First-principles data

Y2Pt2Au [P4/mbm]
functional: r2SCAN meta-GGA
principal EFG component V_zz at the Pt site: 24.6 ×10²¹ V/m²
EFG asymmetry parameter η at the Pt site: 0.22
principal EFG component V_zz at the Au site: 27.7 ×10²¹ V/m²
EFG asymmetry parameter η at the Au site: 0.00

La3IrZn [Fmmm]
functional: r2SCAN meta-GGA
principal EFG component V_zz at the Ir site: 6.74 ×10²¹ V/m²
EFG asymmetry parameter η at the Ir site: 0.23
abs(C_Q) for Ir: 133 MHz
highest zero-field quadrupole resonance frequency of the Ir nuclei: 67.1 MHz

BaAg2SiSe4 [I222]
functional: r²SCAN+rVV10
rms vibrational amplitude of Ag in the a direction at 298 K: 0.141 angstrom
rms vibrational amplitude of Ag in the b direction at 298 K: 0.174 angstrom
298 K rms displacement ⟨u_c²⟩^(1/2) of silver atoms: 0.208 angstrom
rms vibrational amplitude of Ba in the a direction at 298 K: 0.129 angstrom
rms vibrational amplitude of Ba in the b direction at 298 K: 0.117 angstrom
298 K rms displacement ⟨u_c²⟩^(1/2) of barium atoms: 0.107 angstrom

FePt [Pmma]
functional: r²SCAN+SOC
orbital moment μ_L of Fe for b-axis magnetisation: 0.077 μB
orbital moment μ_L of Pt for b-axis magnetisation: 0.097 μB
orbital magnetic moment of iron with spins along c: 0.091 μB
orbital magnetic moment of platinum with spins along c: 0.090 μB

MoS2Cl3 [P2_1/c]
functional: r²SCAN+U+rVV10
average Bader volume of Mo: 11.6 Å3
average Bader volume of S: 21.3 Å3
average Bader volume of Cl: 27.6 Å3

V5Se2S6 [C2/m]
functional: r²SCAN+SOC
orbital moment of Se with magnetisation in the [1 0 −0.41] direction: 0.005 μB
orbital moment μ_L of Se for b-axis magnetisation: 0.006 μB

SrLaInO4 [Pca2_1], antisite indium on the lanthanum sublattice (InLa), in the growth that favours it most
functional: r²SCAN with HSE06 band edges
formation energy E_f of the defect with charge +1 for a Fermi level at the top of the valence band: 0.22 eV

C3H11AlOSi [C2/c], holes in the valence band
functional: r²SCAN+SOC
remark: The holes are so heavy that they may hop rather than move in bands, which the calculation assumes
S (300 K, doping 1e+21 cm⁻³): 134 uV/K

Sc8MnAl2 [Immm]
functional: r²SCAN+SOC
magnetocrystalline anisotropy energy per unit volume: 0.032 MJ/m³
magnetocrystalline anisotropy (MCA): 0.048 meV per magnetic atom

MgVF6 [P-1]
functional: r²SCAN+U
rms vibrational amplitude of Mg in the a direction at 298 K: 0.089 angstrom
rms vibrational amplitude of V in the a direction at 298 K: 0.079 angstrom
rms vibrational amplitude of V in the b direction at 298 K: 0.079 angstrom

Mo-terminated Mo2B (001) (CuAl2 type)/Cd (0001) interface
functional: r²SCAN+rVV10
min(W_sep, 2γ_metal): 1.01 J m⁻²
contact angle θ: 0 degrees

Bi2GeO5 [Cmc21], Sb on Ge's site, in the growth that favours it most
functional: r²SCAN with HSE06 band edges
formation energy E_f of the defect with charge +1 for a Fermi level at the top of the valence band: -0.82 eV
formation energy E_f of the defect with charge 0 for a Fermi level at the top of the valence band: 1.71 eV
formation energy E_f of the defect with charge -1 for a Fermi level at the top of the valence band: 3.40 eV

UScPt6 [P4/mmm]
functional: r2SCAN meta-GGA
EFG asymmetry parameter η at the Sc site: 0.90

AuCrSnSe3 [Cmcm]
functional: r²SCAN+SOC
orbital magnetic moment of chromium with spins along c: 0.004 μB

BaSr5 [C2/m]
functional: r2SCAN meta-GGA
plasma energy ħω_p: 0.76 eV
RMS Fermi velocity: 2.23 ×10⁵ m/s
ρ_0λ product: 210 ×10⁻¹⁶ Ω m²
ω_p,min: 0.39 eV
ω_p,max: 0.95 eV
ρ × λ (best axis): 146 ×10⁻¹⁶ Ω m²

Hf2CuGe4 [Cmcm], holes in the valence band
functional: r²SCAN+SOC
remark: The undoped crystal's own electrons and holes change the coefficient by 10 μV/K or more up to 10²¹ per cm³ at 300 K, up to 10²¹ at 600 K and up to 10²¹ at 900 K, and the second set's often at heavier doping and lower temperature too. Those values hang on the overlap, and on giving electrons and holes the same relaxation time
S (900 K, doping 1e+18 cm⁻³): 12 uV/K
S (900 K, doping 1e+19 cm⁻³): 12 uV/K
S (900 K, doping 1e+21 cm⁻³): 9 uV/K

Ag(AsF6)F [Pnma]
functional: r²SCAN shifted to the HSE06 gap
V-number: 4.7

γ-In2Se3, holes in the valence band
functional: HSE06+SOC
peak thermoelectric power factor per relaxation time at 300 K for a thermopower magnitude of 100 μV/K or more: 5.1 ×10¹⁰ W/(m K² s)

FeCo2CuN [P4/mmm]
functional: r²SCAN+SOC
magnetocrystalline anisotropy (MCA): -0.19 meV per magnetic atom

Zn2Sn2Sb3As [C2]
functional: r²SCAN+rVV10
per-axis rms displacement of Zn atoms from equilibrium at 0 K: 0.050 angstrom
per-axis rms displacement of Sn atoms from equilibrium at 0 K: 0.040 angstrom
per-axis rms displacement of Sb atoms from equilibrium at 0 K: 0.040 angstrom
per-axis rms displacement of As atoms from equilibrium at 0 K: 0.043 angstrom

K3IrBr6 [P21/c], 193Ir Mössbauer spectrum
functional: r²SCAN+rVV10
iridium quadrupole splitting Δ: 0.27 mm/s
principal EFG component V_zz at the Ir site: 1.76 ×10²¹ V/m²
EFG asymmetry parameter η at the Ir site: 0.20

Al7BN8 [Cm], vanadium atom occupying an aluminum lattice site, site 4b at 0.34 0.24 0.17
functional: r²SCAN with HSE06 band edges
(2+/1+) defect level above the top of the valence band: 2.36 eV
(2+/1+) defect level below the bottom of the conduction band: 2.72 eV
(1+/0) defect level above the top of the valence band: 2.65 eV
(1+/0) defect level below the bottom of the conduction band: 2.44 eV

Si33.33O66.67 glass (at.%), nickel atom occupying a silicon site (NiSi), mean over sites
functional: HSE06 hybrid DFT
remark: this method missed its lab check; a learned potential made the glass; HSE06 spreads holes too much in silica
vertical CTL (+1 → 0) vs. VBM: 2.14 eV
E_CBM − ε_vert(+1→0): 5.35 eV
vertical CTL (0 → -1) vs. VBM: 3.84 eV
E_CBM − ε_vert(0→-1): 3.65 eV

AgTeSeO6 [C2/c]
functional: r2SCAN meta-GGA
magnetization M: 0.0 μB per atom

Pb2Hg4O(NO3)6 [Fd-3m]
functional: r2SCAN meta-GGA
principal EFG component V_zz at the Pb site: 0.159 ×10²¹ V/m²
principal EFG component V_zz at the Hg site: -57.7 ×10²¹ V/m²
EFG asymmetry parameter η at the Hg site: 0.00
abs(C_Q) for Hg: 540 MHz
highest zero-field quadrupole resonance frequency of the Hg nuclei: 270 MHz

Ag2MnSnTe4 [I-42m]
functional: r²SCAN+SOC
orbital moment of Mn with magnetisation in the [0 −0.19 1] direction: 0.030 μB
m_orb(Mn) for M ∥ a: 0.023 μB

BaAg2MgV2O8 [P-3], F on O's site, site 2d at 1/3 2/3 0.98
functional: r²SCAN with HSE06 band edges
remark: further charges may be stable
classical hole capture barrier from the configuration coordinate diagram (initial charge 0): 0.85 eV

TlHgGaF6 [P312]
functional: r2SCAN meta-GGA
principal EFG component V_zz at the Hg site: 15.5 ×10²¹ V/m²
EFG asymmetry parameter η at the Hg site: 0.00
abs(C_Q) for Hg: 145 MHz
highest zero-field quadrupole resonance frequency of the Hg nuclei: 72.5 MHz

MnPtCu2 [P4/mmm]
functional: r2SCAN meta-GGA
principal EFG component V_zz at the Pt site: -1.08 ×10²¹ V/m²
EFG asymmetry parameter η at the Pt site: 0.00

β-Tl2TeO3, niobium atom occupying a tellurium lattice site (NbTe)
functional: r²SCAN+rVV10 with HSE06 band edges
zero-phonon energy for electron capture at a centre of charge 0: 1.57 eV
relaxation energy for electron capture in charge state 0: 0.67 eV
mean phonon energy E_ph for capture of an electron by the 0 charge state: 50 meV
classical electron capture barrier ΔE_b (initial charge 0): 0.31 eV
PL peak position for radiative electron capture by the 0 charge state: 0.91 eV
full width at half maximum of the emission band at 300 K for electron capture at charge 0: 0.50 eV

LaNiAu [P2_1/c], 197Au Mössbauer spectroscopy
functional: r2SCAN meta-GGA
gold quadrupole splitting Δ: 2.60 mm/s
principal EFG component V_zz at the Au site: 23.7 ×10²¹ V/m²
EFG asymmetry parameter η at the Au site: 0.44

Tl2SbBr5 [C2]
functional: r²SCAN+rVV10 shifted to the HSE06 gap
linear absorption coefficient (direct transitions, 589 nm): 6.6 per μm